Calculated properties

1. Ca5Mg4Al (P4/mmm): r²SCAN-L ΔEf -0.1 eV atom⁻¹